Relaxed structures from a DFT study of a Ge vacancy near the interface of SiO2 on Ge(001)

They can include metastable forms and reference structures, such as a clean host or a free molecule. Learned potentials proposed many of the starting structures, and made any amorphous part.

A periodic cell (Ge191H8O142Si60), relaxed in HSE06:
401
Lattice="11.3532 11.3532 0 -11.3532 11.3532 0 -0.0758 -0.4005 28.642" pbc="T T T"
O -3.263 7.9 0
O -0.026 5.698 0.391
O -5.722 11.216 0.378
O 5.634 11.203 0.393
O -0.03 17.061 0.393
Ge -1.51 10.114 0.629
Ge 9.841 10.111 0.637
Ge -4.429 6.871 0.815
Ge -4.434 18.217 0.804
Ge -1.077 4.373 0.895
Ge -1.084 15.734 0.886
Ge -4.672 12.467 1.048
Ge 3.651 3.684 1.058
Ge 1.14 6.787 1.145
Ge -6.849 10.045 1.053
Ge 4.506 10.033 1.067
Ge 6.689 12.456 1.053
Ge -9.355 13.194 1.111
Ge 1.994 13.192 1.113
Ge 3.652 15.038 1.087
Ge 1.136 18.139 1.162
Ge -2.923 5.464 2.165
Ge -0.185 8.572 2.16
Ge -2.93 16.818 2.163
Ge -0.188 19.929 2.172
Ge 0.053 2.728 2.313
Ge -5.72 8.331 2.334
Ge 5.642 8.318 2.339
Ge -2.919 11.264 2.266
Ge 8.443 11.259 2.282
Ge 0.041 14.083 2.304
Ge 2.715 5.461 2.435
Ge -8.507 11.288 2.383
Ge 2.842 11.277 2.381
Ge -5.899 14.074 2.387
Ge 5.463 14.059 2.399
Ge 2.707 16.823 2.461
Ge -1.546 7.023 3.589
Ge -1.553 18.372 3.591
Ge 4.18 6.932 3.737
Ge -4.272 9.775 3.724
Ge 1.319 9.83 3.66
Ge 7.094 9.756 3.729
Ge -1.479 12.677 3.665
Ge 9.888 12.678 3.672
Ge -4.338 15.467 3.671
Ge 7.019 15.468 3.67
Ge 4.168 18.321 3.748
Ge 1.318 21.199 3.663
Ge 1.318 4.117 3.89
Ge -7.146 12.624 3.898
Ge 4.214 12.592 3.902
Ge 1.307 15.46 3.893
Ge -0.142 5.618 5.125
Ge -2.889 8.361 5.142
Ge 2.73 8.382 5.105
Ge -0.071 11.246 5.107
Ge 11.292 11.253 5.128
Ge -2.917 14.071 5.116
Ge 8.445 14.067 5.109
Ge -5.731 16.88 5.142
Ge 5.615 16.895 5.12
Ge -0.147 16.975 5.125
Ge 2.733 19.795 5.132
Ge 5.661 11.137 5.21
Ge -5.694 11.188 5.199
Ge 2.769 14.036 5.244
Ge -2.884 19.704 5.162
Ge -8.588 14.053 5.262
Ge -1.535 4.177 6.542
Ge -4.352 6.975 6.539
Ge -1.475 9.804 6.533
Ge -1.524 15.513 6.546
Ge 1.329 18.347 6.544
Ge -1.464 21.152 6.545
Ge 1.321 1.294 6.619
Ge 4.209 4.134 6.61
Ge 1.325 6.98 6.565
Ge 4.174 9.722 6.588
Ge -7.2 9.861 6.612
Ge -4.305 12.646 6.588
Ge 1.336 12.614 6.585
Ge 7.059 12.624 6.561
Ge 4.21 15.485 6.576
Ge -4.324 18.29 6.572
Ge -0.066 14.088 7.939
Ge -0.113 2.74 7.965
Ge 2.751 5.543 8
Ge -2.967 5.555 7.974
Ge 5.59 8.276 8.031
Ge -5.773 8.391 7.955
Ge -0.086 8.396 7.991
Ge -2.884 11.217 7.971
Ge 2.758 11.179 7.978
Ge 8.455 11.194 7.972
Ge 5.618 14.043 7.977
Ge -5.729 14.074 8.036
Ge -2.909 16.909 8.018
Ge 2.766 16.914 7.956
Ge -0.044 19.768 7.994
Ge -8.591 11.333 8.101
Ge -1.432 12.636 9.343
Ge 1.298 4.146 9.412
Ge -1.575 7.001 9.377
Ge -4.383 9.842 9.362
Ge 1.358 9.774 9.417
Ge 7.007 9.762 9.372
Ge 4.187 12.606 9.374
Ge 9.843 12.655 9.364
Ge 1.363 15.477 9.38
Ge 7.01 15.472 9.406
Ge -1.46 18.323 9.407
Ge 4.181 18.327 9.377
Ge 1.35 21.192 9.437
Ge 4.213 6.804 9.523
Ge -4.292 15.457 9.454
Ge -7.205 12.847 9.598
Ge -0.091 -0.064 10.803
Ge -0.164 5.565 10.76
Ge 2.779 8.326 10.801
Ge -8.554 8.408 10.799
Ge -2.987 8.431 10.799
Ge 8.446 8.383 10.796
Ge -0.05 11.247 10.802
Ge 5.584 11.17 10.796
Ge -5.765 11.262 10.83
Ge -2.823 14.01 10.778
Ge 2.777 14.028 10.796
Ge 8.419 14.024 10.8
Ge -0.035 16.894 10.819
Ge 5.58 16.897 10.803
Ge -5.734 16.656 11.049
Ge 2.706 3.047 11.143
Ge 1.323 6.913 12.149
Ge -1.503 4.067 12.202
Ge 7.047 6.926 12.226
Ge -4.39 6.995 12.226
Ge 4.178 9.75 12.23
Ge -1.543 9.87 12.168
Ge 9.805 9.886 12.204
Ge -4.261 12.627 12.187
Ge 7.008 12.579 12.197
Ge -1.436 15.424 12.218
Ge 4.195 15.442 12.21
Ge 1.394 18.35 12.192
Ge 1.308 1.326 12.286
Ge -7.18 9.832 12.254
Ge 1.376 12.623 12.26
Ge 2.713 5.133 13.19
Ge -5.648 14.223 13.379
Ge -2.956 5.502 13.533
Ge -0.082 8.448 13.495
Ge -0.029 19.874 13.501
Ge 5.564 8.294 13.635
Ge 5.618 13.984 13.612
Ge -2.856 16.858 13.595
Ge 2.796 16.89 13.591
Ge -0.187 2.614 13.728
Ge -5.797 8.406 13.701
Ge -8.605 11.246 13.685
Ge -2.929 11.234 13.725
Ge 2.761 11.155 13.679
Ge 8.322 11.175 13.722
Ge -0.032 14.029 13.705
Ge 4.117 6.644 14.737
Ge -1.472 6.95 14.79
Ge -1.384 18.352 14.796
Ge -7.085 12.748 14.883
Ge -4.307 4.072 14.983
Ge 1.289 4.119 14.968
Ge -4.21 15.371 14.998
Ge 1.381 9.664 15.081
Ge -10.009 9.797 15.13
Ge -4.369 9.794 15.141
Ge 4.169 12.606 15.059
Ge 1.335 15.573 15.068
Ge 4.126 18.322 15.092
Ge 6.901 9.7 15.161
Ge -1.423 12.569 15.15
Ge 9.737 12.578 15.186
Ge 0.359 6.094 16.113
Ge 2.305 7.64 16.101
Ge 3.035 2.992 16.237
Ge 0.393 17.545 16.213
Ge -2.663 8.433 16.273
Ge 3.026 14.35 16.314
Ge -5.879 16.593 16.266
Ge 5.455 16.666 16.322
Ge -2.662 19.774 16.251
Ge -2.611 3.066 16.423
Ge -2.462 14.367 16.407
Ge 2.241 19.231 16.353
Ge -0.29 10.822 16.513
Ge 10.961 10.899 16.52
Ge -5.791 11.323 16.482
H -1.391 15.457 16.541
H -1.488 4.099 16.552
Ge 5.523 11.228 16.557
O -1.421 9.522 16.844
O 4.188 4.182 16.86
O 4.218 15.534 16.86
O -1.471 20.906 16.854
O -4.722 12.427 17.346
O 6.678 12.287 17.381
H 2.824 7.853 17.527
O -0.426 6 17.714
O -3.089 18.889 17.705
O 2.412 2.328 17.768
O -4.978 5.707 17.791
O -3.115 7.609 17.754
O -6.736 10.51 17.778
O -5.052 17.102 17.753
O -0.476 17.412 17.76
H 2.552 19.546 17.814
O 4.576 10.493 17.883
O 2.437 13.704 17.86
O -3.064 2.786 18.115
O -5.663 8.151 18.076
O 5.769 8.219 18.096
O -2.878 14.035 18.099
O -0.12 -0.006 18.217
O -0.028 11.283 18.207
Si -4.474 7.101 18.441
Si 6.896 7.097 18.417
Si -4.24 13.327 18.6
Si 7.025 13.273 18.619
O 1.414 4.581 18.707
O 1.203 15.82 18.787
Si -6.192 9.446 18.882
Si 5.168 9.435 18.963
O 5.781 14.215 18.992
O -5.324 14.435 19
Si 2.254 3.259 19.075
Si 0.238 5.598 19.129
Si 2.232 14.645 19.154
Si 0.125 16.946 19.179
O -2.393 10.587 19.332
O 8.927 10.529 19.38
Si -0.792 10.743 19.534
Si 10.528 10.729 19.542
O 3.572 15.392 19.626
O 3.638 3.779 19.674
O -4.948 10.037 19.697
O 0.842 6.924 19.833
O 6.354 10.07 19.829
O -7.302 8.944 19.929
O -4.042 12.467 19.942
O 0.82 18.224 19.893
O -0.266 20.611 19.888
O -4.18 7.048 20.047
O 7.223 7.03 20.021
O 4.065 8.848 19.966
O -0.298 9.274 19.967
O 7.352 12.479 19.978
O -0.82 4.875 20.096
Si 5.042 15.045 20.14
O -1.013 16.31 20.11
Si -3.713 10.915 20.191
Si -6.205 15.094 20.154
O 1.552 2.44 20.278
Si 7.636 10.92 20.254
O 1.723 13.756 20.404
O 5.709 16.441 20.494
O -5.795 16.601 20.486
O -0.508 11.792 20.726
O -0.534 0.376 20.776
Si 0.528 8.191 20.785
Si 0.515 19.546 20.773
Si -4.427 5.875 21.145
Si -4.5 17.269 21.146
O -1.766 2.667 21.227
O -3.147 4.913 21.242
O -1.837 14.018 21.202
Si -1.681 4.279 21.315
Si -7.929 8.422 21.319
O 1.884 8.897 21.317
Si -1.815 15.63 21.321
O -3.319 16.184 21.279
O 1.881 20.24 21.295
Si 3.419 8.409 21.37
O 3.407 18.148 21.44
O 3.382 6.79 21.526
O 4.972 14.253 21.549
O -6.111 14.344 21.587
Si 1.649 2.905 21.829
O 1.723 4.549 21.815
O -3.504 10.649 21.762
O 7.889 10.67 21.82
O 1.697 15.928 21.834
Si -0.889 1.474 21.896
Si -0.933 12.843 21.865
Si 1.623 14.284 21.933
O -0.229 7.633 22.11
O -0.272 19.056 22.106
Si 2.7 17.075 22.443
O 0.416 2.168 22.546
Si 2.697 5.678 22.492
O 0.329 13.572 22.549
O -4.838 6.361 22.643
O 6.485 6.437 22.645
O -7.138 9.092 22.56
O 4.211 9.12 22.589
O -8.405 13.757 22.627
O -0.975 4.627 22.735
O -1.069 15.985 22.716
O 2.82 13.837 22.906
Si -7.056 14.607 22.875
Si 4.221 14.637 22.933
O -1.692 12.04 23.045
O 3.898 4.806 23.149
Si -3.171 11.416 23.144
O 9.69 12.079 23.105
O 3.899 16.219 23.126
Si 8.211 11.455 23.192
O -4.18 12.646 23.405
O 7.189 12.684 23.408
O 1.79 6.529 23.527
O 1.806 17.968 23.454
Si 0.403 7.378 23.585
O -6.481 11.479 23.572
O 4.86 11.542 23.562
Si 0.393 18.77 23.56
Si -6.977 9.983 23.9
Si 4.366 10.046 23.908
O -2.994 5.33 24.133
O 5.127 14.119 24.14
O -3.016 16.763 24.142
Si -1.407 5.148 24.195
Si -4.259 6.305 24.162
O 0.663 8.824 24.245
Si -5.555 12.614 24.241
Si 5.807 12.663 24.231
O -6.278 14.048 24.152
Si -1.438 16.527 24.184
Si -4.292 17.719 24.168
O -3.359 10.354 24.342
O 0.636 20.2 24.254
O 8 10.411 24.402
O -0.624 17.894 24.447
O -0.651 6.547 24.474
O -3.774 7.79 24.529
O 7.534 7.85 24.549
O -8.413 10.139 24.602
O 2.922 10.2 24.597
O -5.828 9.355 24.864
O 5.509 9.44 24.891
Si -4.229 9.223 25.096
Si 7.104 9.284 25.132
Si -9.7 9.493 25.311
Si 1.658 9.507 25.302
O -1.113 4.13 25.421
O -5.192 5.731 25.378
O -1.145 15.501 25.401
O -5.218 17.116 25.377
O -5.257 12.367 25.817
O 6.089 12.394 25.806
O -3.059 13.806 26.078
O 8.303 13.805 26.085
O -10.513 10.586 26.194
O 0.822 10.58 26.191
O 2.245 8.337 26.252
O 2.206 19.664 26.266
Si -2.139 3.693 26.597
Si -2.157 15.056 26.585
H -1.748 19.239 26.645
H -1.735 7.837 26.667
O -3.825 9.274 26.671
O 7.502 9.305 26.709
Si -4.798 4.995 26.787
Si -4.486 13.43 26.763
Si 6.878 13.426 26.772
O -5.349 14.818 26.821
Si -4.821 16.354 26.773
O -3.169 4.926 26.938
O 6.023 14.816 26.861
O -3.193 16.283 26.926
Si -2.706 8.499 27.562
Si 8.634 8.512 27.566
Si 2.448 8.353 27.845
Si -10.532 10.862 27.793
Si 0.825 10.863 27.79
O -1.414 14.616 27.939
Si 2.438 19.705 27.855
O -1.408 3.243 27.954
O -5.395 5.779 28.079
O 5.939 5.765 28.08
O -9.681 12.201 28.084
O 1.679 12.202 28.081
O -7.414 8.801 28.217
O 3.949 8.778 28.235
O 7.188 12.825 28.221
O -4.178 12.859 28.225
H 3.933 3.639 28.265
H 3.944 15.003 28.298
O 2.044 6.915 28.416
O -9.89 9.514 28.478
O 1.475 9.517 28.468
O -0.597 11.025 28.535
O 10.746 11.019 28.528
O 2.063 18.271 28.451
O -3.335 18.82 28.612

A periodic cell (Ge191H8O142Si60, charge -1, net moment 1 μB), relaxed in HSE06:
401
Lattice="11.3532 11.3532 0 -11.3532 11.3532 0 -0.0758 -0.4005 28.642" pbc="T T T"
O -0.027 5.709 0.387
O -5.723 11.229 0.375
O 5.635 11.219 0.394
O -0.03 17.074 0.39
Ge -1.517 10.124 0.635
Ge 9.835 10.124 0.641
Ge -4.425 6.873 0.808
Ge -4.434 18.228 0.802
Ge -1.077 4.384 0.894
Ge -1.084 15.748 0.89
Ge 3.647 3.695 1.057
Ge 4.504 10.05 1.067
Ge -6.849 10.058 1.051
Ge -4.673 12.479 1.051
Ge 6.688 12.47 1.059
Ge -9.357 13.204 1.107
Ge 1.99 13.208 1.104
Ge 3.644 15.059 1.072
Ge 1.136 6.797 1.15
Ge 1.134 18.154 1.163
Ge -2.925 5.472 2.166
Ge -0.189 8.585 2.161
Ge -2.932 16.831 2.166
Ge -0.188 19.944 2.172
Ge 0.053 2.74 2.313
Ge -5.714 8.343 2.326
Ge 5.643 8.333 2.335
Ge -2.92 11.279 2.271
Ge 8.444 11.275 2.285
Ge 0.041 14.097 2.305
Ge 2.714 5.472 2.437
Ge -8.507 11.3 2.382
Ge 2.839 11.298 2.377
Ge -5.9 14.088 2.386
Ge 5.457 14.087 2.385
Ge 2.706 16.838 2.459
Ge -1.553 7.037 3.588
Ge -1.552 18.388 3.59
Ge 4.179 6.948 3.734
Ge -4.275 9.788 3.726
Ge 1.314 9.85 3.656
Ge 7.093 9.773 3.727
Ge -1.482 12.695 3.668
Ge 9.89 12.691 3.677
Ge -4.34 15.481 3.672
Ge 7.017 15.481 3.672
Ge 4.171 18.335 3.745
Ge 1.32 21.213 3.665
Ge 1.316 4.128 3.892
Ge -7.148 12.637 3.897
Ge 4.209 12.627 3.89
Ge 1.306 15.478 3.892
Ge -0.147 5.635 5.119
Ge -2.893 8.375 5.145
Ge 2.725 8.404 5.094
Ge -0.077 11.262 5.109
Ge 11.297 11.267 5.132
Ge -2.92 14.086 5.119
Ge 8.448 14.083 5.112
Ge -5.732 16.897 5.141
Ge 5.613 16.91 5.123
Ge -0.149 16.989 5.124
Ge 2.737 19.808 5.134
Ge -5.697 11.202 5.202
Ge 5.66 11.177 5.186
Ge 2.76 14.054 5.247
Ge -2.882 19.719 5.158
Ge 2.766 2.713 5.264
Ge -1.529 4.191 6.544
Ge -4.354 6.987 6.545
Ge -1.483 9.822 6.537
Ge 4.169 9.775 6.549
Ge -1.531 15.535 6.547
Ge 1.329 18.36 6.544
Ge -1.461 21.166 6.544
Ge 1.328 1.306 6.625
Ge 4.207 4.152 6.609
Ge 1.316 7 6.551
Ge 7.031 6.959 6.564
Ge -7.199 9.874 6.618
Ge 1.321 12.635 6.592
Ge 7.063 12.639 6.561
Ge -4.31 12.662 6.592
Ge 4.206 15.499 6.578
Ge -0.095 2.763 7.97
Ge -2.963 5.568 7.975
Ge 2.747 5.575 7.981
Ge 5.589 8.348 7.969
Ge -5.773 8.403 7.965
Ge -0.09 8.413 7.987
Ge -2.895 11.232 7.98
Ge 2.749 11.199 7.971
Ge 8.465 11.213 7.974
Ge -5.731 14.094 8.04
Ge -0.091 14.101 7.95
Ge 5.617 14.055 7.976
Ge -2.924 16.917 8.02
Ge 2.759 16.924 7.961
Ge -0.045 19.777 7.997
Ge -8.582 11.347 8.114
Ge 1.326 4.161 9.418
Ge 4.211 6.915 9.425
Ge -1.57 7.01 9.38
Ge -9.999 9.846 9.438
Ge 1.342 9.805 9.414
Ge 7.012 9.78 9.362
Ge -4.386 9.854 9.379
Ge 4.183 12.618 9.371
Ge -1.476 12.668 9.368
Ge 9.862 12.669 9.364
Ge 1.351 15.485 9.383
Ge 7.012 15.481 9.405
Ge -1.468 18.334 9.404
Ge 4.178 18.336 9.382
Ge -4.321 15.494 9.467
Ge -7.188 12.855 9.611
Ge -0.07 -0.049 10.812
Ge -0.15 5.575 10.755
Ge -8.558 8.413 10.809
Ge -2.978 8.44 10.805
Ge 2.768 8.353 10.775
Ge 8.439 8.391 10.797
Ge 5.583 11.179 10.788
Ge -0.074 11.266 10.8
Ge -2.893 14.017 10.82
Ge 2.767 14.034 10.796
Ge 8.428 14.032 10.796
Ge -0.055 16.894 10.823
Ge 5.582 16.904 10.803
Ge 5.527 5.431 10.937
Ge -5.752 11.275 10.863
Ge 2.75 3.078 11.159
Ge 1.357 6.905 12.14
Ge -1.49 4.073 12.194
Ge 7.028 6.926 12.199
Ge -4.385 7 12.227
Ge 4.172 9.757 12.219
Ge -1.531 9.868 12.185
Ge 9.808 9.896 12.191
Ge 7.011 12.586 12.188
Ge -1.462 15.425 12.223
Ge 4.191 15.447 12.205
Ge 1.382 18.347 12.189
Ge 1.345 1.337 12.287
Ge -7.183 9.834 12.265
Ge 1.363 12.629 12.26
Ge -4.313 12.651 12.286
Ge 2.762 5.116 13.162
Ge -5.823 14.228 13.394
Ge -2.944 5.505 13.526
Ge -0.051 8.437 13.475
Ge -0.058 19.855 13.496
Ge 5.56 8.294 13.617
Ge 5.619 13.988 13.603
Ge -2.919 16.822 13.599
Ge 2.788 16.888 13.59
Ge -0.169 2.616 13.715
Ge -5.793 8.405 13.708
Ge -8.604 11.237 13.716
Ge -2.93 11.221 13.723
Ge 2.753 11.154 13.672
Ge 8.325 11.18 13.713
Ge -0.054 14.023 13.708
Ge 4.148 6.621 14.727
Ge -1.443 6.944 14.776
Ge -1.422 18.325 14.782
Ge -4.303 4.075 14.973
Ge 1.332 4.094 14.95
Ge 4.166 12.607 15.044
Ge -7.056 12.674 14.95
Ge -4.241 15.272 14.99
Ge 1.39 9.652 15.083
Ge 6.896 9.701 15.143
Ge 1.324 15.567 15.062
Ge 4.123 18.317 15.093
Ge 1.324 21.128 15.114
Ge -4.362 9.779 15.159
Ge -1.435 12.559 15.166
Ge 9.749 12.579 15.171
Ge 0.386 6.07 16.09
Ge 2.326 7.619 16.08
Ge 3.052 2.945 16.249
Ge 0.371 17.537 16.2
Ge -2.676 19.768 16.238
Ge -2.644 8.416 16.258
Ge 3.025 14.349 16.302
Ge -5.863 16.547 16.261
Ge 5.456 16.658 16.32
Ge 2.224 19.219 16.343
Ge -2.605 3.063 16.407
Ge -2.476 14.359 16.426
H -1.49 4.104 16.539
Ge -0.288 10.813 16.511
Ge 10.954 10.886 16.508
Ge 5.52 11.228 16.543
Ge -5.807 11.267 16.524
H -1.378 15.419 16.575
O -1.499 20.911 16.85
O 4.166 4.183 16.863
O -1.422 9.517 16.854
O 4.223 15.522 16.866
O 6.663 12.294 17.376
O -4.709 12.356 17.382
H 2.839 7.824 17.511
O -0.411 5.991 17.692
O -3.086 7.569 17.735
O -3.102 18.887 17.697
O 2.406 2.316 17.789
O -4.962 5.681 17.789
O -6.736 10.461 17.835
O 2.44 13.693 17.849
O -5.055 17.081 17.757
O -0.477 17.41 17.764
H 2.527 19.536 17.807
O 4.576 10.486 17.87
O -3.048 2.772 18.103
O -5.629 8.121 18.102
O 5.753 8.199 18.087
O -2.889 14.008 18.122
O -0.121 -0.02 18.208
O -0.025 11.271 18.212
Si -4.437 7.068 18.436
Si 6.887 7.082 18.406
Si -4.246 13.288 18.615
Si 7.035 13.272 18.611
O 1.387 4.557 18.731
O 1.234 15.831 18.766
Si -6.17 9.4 18.921
Si 5.166 9.425 18.946
O 5.811 14.232 19.004
O -5.352 14.386 18.994
Si 2.249 3.25 19.088
Si 0.22 5.593 19.119
Si 2.232 14.631 19.141
Si 0.14 16.936 19.172
O -2.394 10.581 19.34
O 8.939 10.511 19.391
Si -0.794 10.735 19.534
Si 10.539 10.715 19.537
O 3.573 15.348 19.649
O 3.628 3.796 19.682
O -4.938 9.998 19.749
O 0.833 6.913 19.83
O 6.361 10.057 19.806
O 0.827 18.209 19.902
O -0.247 20.599 19.881
O -4.121 7.011 20.041
O 7.215 7.023 20.013
O 4.066 8.849 19.961
O -7.28 8.883 19.961
O -0.303 9.265 19.973
O -4.051 12.448 19.974
O 7.36 12.466 19.965
O -0.863 4.897 20.084
Si 5.057 15.05 20.148
Si -6.212 15.07 20.148
O -0.98 16.273 20.108
Si -3.707 10.897 20.214
Si 7.636 10.907 20.244
O 1.566 2.424 20.301
O 1.684 13.753 20.383
O 5.679 16.472 20.489
O -5.775 16.568 20.486
O -0.512 11.779 20.736
O -0.513 0.357 20.775
Si 0.526 8.18 20.782
Si 0.524 19.534 20.774
Si -4.425 5.858 21.143
Si -4.489 17.257 21.138
O -1.744 2.649 21.201
O -1.834 14.007 21.226
Si -1.695 4.261 21.302
O -3.185 4.846 21.255
Si -7.926 8.395 21.348
O 1.885 8.884 21.313
Si -1.797 15.62 21.324
O -3.293 16.189 21.273
O 1.888 20.223 21.308
Si 3.42 8.398 21.36
O 3.386 6.778 21.51
O 3.402 18.124 21.48
O -6.129 14.316 21.581
O 5.027 14.273 21.569
Si 1.648 2.895 21.849
O 1.717 4.54 21.832
O -3.477 10.631 21.783
O 7.868 10.662 21.815
O 1.695 15.908 21.844
Si -0.88 1.458 21.887
Si -0.927 12.829 21.878
Si 1.624 14.265 21.919
O -0.225 7.623 22.111
O -0.272 19.052 22.107
Si 2.704 5.672 22.485
Si 2.687 17.052 22.472
O 0.413 2.153 22.559
O -4.831 6.36 22.638
O 6.49 6.427 22.637
O -7.142 9.077 22.587
O 4.211 9.103 22.584
O 0.341 13.553 22.558
O -0.988 4.613 22.722
O -8.412 13.755 22.662
O -1.055 15.987 22.719
O 2.843 13.801 22.856
Si -7.055 14.6 22.878
Si 4.23 14.622 22.934
O 3.908 4.803 23.14
O -1.679 12.031 23.068
O 9.683 12.067 23.089
Si -3.159 11.407 23.161
Si 8.203 11.447 23.183
O 3.882 16.193 23.16
O -4.17 12.638 23.408
O 7.188 12.679 23.412
O 1.809 6.535 23.523
O 1.784 17.942 23.477
Si 0.413 7.371 23.582
O -6.476 11.478 23.577
O 4.87 11.52 23.565
Si 0.383 18.767 23.565
Si -6.979 9.986 23.914
Si 4.369 10.025 23.904
O -2.988 5.341 24.133
O -6.262 14.05 24.15
O -3.023 16.74 24.137
Si -1.404 5.137 24.186
Si -4.258 6.306 24.16
O 0.661 8.817 24.247
Si -5.546 12.613 24.242
Si 5.807 12.646 24.239
O 5.111 14.094 24.156
Si -1.441 16.526 24.184
Si -4.29 17.709 24.16
O 0.639 20.199 24.251
O -3.358 10.355 24.366
O 7.997 10.401 24.393
O -0.651 17.907 24.45
O -0.632 6.527 24.469
O -3.786 7.794 24.534
O 7.548 7.838 24.539
O -8.417 10.154 24.61
O 2.925 10.185 24.592
O -5.833 9.363 24.885
O 5.512 9.415 24.886
Si -4.234 9.224 25.112
Si 7.109 9.269 25.124
Si -9.704 9.499 25.311
Si 1.657 9.502 25.302
O -1.114 4.117 25.409
O -5.192 5.724 25.371
O -1.141 15.506 25.404
O -5.22 17.118 25.372
O -5.252 12.371 25.819
O 6.096 12.38 25.814
O -3.057 13.813 26.079
O 8.308 13.796 26.084
O -10.522 10.591 26.191
O 0.826 10.583 26.184
O 2.241 8.336 26.257
O 2.204 19.671 26.265
Si -2.136 3.688 26.592
Si -2.156 15.063 26.587
H -1.731 19.255 26.649
H -1.715 7.874 26.659
O -3.833 9.268 26.686
O 7.506 9.297 26.701
Si -4.796 4.99 26.782
Si -4.483 13.436 26.765
Si 6.883 13.42 26.773
O -5.347 14.824 26.82
Si -4.821 16.361 26.771
O -3.167 4.92 26.927
O 6.027 14.81 26.854
O -3.193 16.29 26.921
Si -2.698 8.503 27.567
Si 8.642 8.517 27.567
Si -10.538 10.871 27.79
Si 0.818 10.87 27.783
Si 2.447 8.363 27.85
O -1.414 14.626 27.942
Si 2.437 19.716 27.855
O -1.402 3.249 27.951
O -5.393 5.776 28.072
O 5.939 5.774 28.076
O -9.686 12.21 28.079
O 1.667 12.213 28.073
O -7.416 8.816 28.213
O 3.946 8.799 28.233
O 7.197 12.829 28.224
O -4.174 12.868 28.226
H 3.928 3.651 28.263
H 3.924 15.028 28.28
O 2.049 6.928 28.426
O -9.894 9.524 28.474
O 1.471 9.527 28.466
O -0.608 11.028 28.519
O 10.74 11.029 28.521
O 2.064 18.282 28.451
O -3.313 7.464 28.618
O -3.326 18.815 28.601
